Computed values

When CH3CH2C* → CH3CHC* + H* on the Mo/N-terminated β-Mo2N(001) surface is calculated with rev-vdW-DF2, the TS C···H distance (bond cleavage) is 1.74 Å, the modulus of the imaginary harmonic frequency of the transition structure on a rigid slab is 683 cm-1, the net Bader charge on the adsorbate in the activated complex is -1.10 e and the zero-point energy correction to the forward activation energy is -0.12 eV.
When HfCl4 adsorbed on a full inhibitor layer of butanethiol (bound by BuSH + OH* → C4H9S* + H2O; 3.1 per nm²) on a-Ta2O5 slab with 4.7 surface OH per nm² (surface cell area 1.27 nm²) is calculated with transition-state theory on optB88-vdW//r2SCAN+rVV10 (remark: not checked against measurements; one patch of a glass that a learned potential made; the slab has a lower form; with estimated vibrations), the Arrhenius activation energy of molecular desorption at 250 °C is 1.41 eV, the log10 of the molecular desorption rate constant in s⁻¹ at 150 °C is 0.6, the log10 of the molecular desorption rate constant in s⁻¹ at 250 °C is 3.9 and the log10 of the molecular desorption rate constant in s⁻¹ at 350 °C is 6.0.
We ran transition-state theory on optB88-vdW//r2SCAN+rVV10 on tetrakis(dimethylamido)hafnium adsorbed on a full inhibitor layer of ethanol (bound by EtOH + OH* → C2H5O* + H2O; 5.4 per nm²), less one molecule per cell, on amorphous Al2O3 with 7.2 OH per nm² (1.11 nm² cell) (remark: not checked against measurements; one patch of a glass that a learned potential made; the slab has a lower form; with estimated vibrations) and found that its Arrhenius activation energy of molecular desorption at 250 °C is 1.08 eV, its log10 of the molecular desorption rate constant in s⁻¹ at 150 °C is 6.2, its log10 of the molecular desorption rate constant in s⁻¹ at 250 °C is 8.7 and its log10 of the molecular desorption rate constant in s⁻¹ at 350 °C is 10.4.
When the reaction O-[C3H9Si]* + HfCl4 → O-HfCl3* + [C3H9Si]Cl at a full inhibitor layer of (dimethylamino)trimethylsilane (bound by SiMe3(NMe2) + H* → SiC3H9* + C2H7N; 2.5 per nm²), less one molecule per cell, on amorphous HfO2 with 6.7 OH per nm² (1.19 nm² cell) is calculated with ωB97M-V//r2SCAN+rVV10 (remark: not checked against measurements; one patch of a glass that a learned potential made), the TS energy relative to separated reactants is -0.30 eV, the activation barrier from the adsorbed state is 2.31 eV, the reaction energy to the adsorbed products, relative to the separated reactants is -1.31 eV and the overall reaction energy, separated reactants to separated products is -0.58 eV.